Q: What does HSE06 on r²SCAN+rVV10 geometries give for a free-standing (011) slab of nonpolar orthorhombic (Pbcn) Hf0.5Zr0.5O2 with 7 cation layers (Miller indices referred to a 4.9 × 5.7 × 5.2 Å cell, alternating Hf and Zr planes, clean surface) (remark: this method missed its lab check; the k-mesh can miss a band edge)?
A: The ionisation energy (from the bulk band edge, face with the higher vacuum level) is 8.71 eV and the ionisation energy (from the bulk band edge, face with the lower vacuum level) is 8.45 eV.

Task: estimate the one-shot HSE06 on r²SCAN+rVV10 orbitals and geometries result for a free-standing (100) slab of nonpolar orthorhombic (Pbcn) HfO2 with 8 cation layers (indices based on a 4.9 × 5.7 × 5.2 Å unit cell, bare surfaces) (remark: not checked against measurements; the k-mesh can miss a band edge).
Answer: ionisation energy (mean of both faces) 8.46 eV, electron affinity (mean of both faces) 2.84 eV and calculated band gap (counting any surface states) 5.62 eV